DFT results

With r²SCAN+rVV10, we obtain for a surface Al atom (bonded to 9 Al, and to O of the adsorbate; level with the adsorbate-free surface's top heavy atom; one of 2 alike) beside reacted Mo(CO)6 (split into C6MoO5 (on Al) and O (on Al)) on Al(111) (clean surface) (coverage 0.91 × 10¹⁴ cm⁻²) (remark: other products may be lower) a shortest bond length Al-Al of 2.72 Å, a longest bond length Al-Al of 2.91 Å and a bond length Al-O (to the adsorbate) of 1.81 Å.